We ran DFT (PBEsol) on Ga2SiSe (I-42d) and found that its bulk modulus B0 is 63 GPa.
We ran MACE-MPA-0 (machine-learned potential) on tetragonal LaIrRhAs2 (P4/nmm) and found that its bulk modulus B0 is 130 GPa.
We ran DFT (PBEsol) on tetragonal ordered BeSe0.5Te0.5 (I-42d) and found that its bulk modulus B0 is 69 GPa.
We ran EAM (force field) on tetragonal TiTa8 (I4/mmm) and found that its bulk modulus B0 is 179 GPa.
We ran PET-OMAD-S (machine-learned potential) on orthorhombic ordered Hf0.5Ti0.5Si2 (F222) and found that its bulk modulus B0 is 134 GPa.
We ran PET-OMAD-S (machine-learned potential) on BaScAuTe3 (P21/m) and found that its bulk modulus B0 is 40 GPa.
When monoclinic HfTaCrN3 (C2/m) is calculated with DFT (PBEsol), the bulk modulus B0 is 283 GPa.
We ran PET-OMat-S (machine-learned potential) on orthorhombic Ir4CoRu4 (Imm2) and found that its bulk modulus B0 is 299 GPa.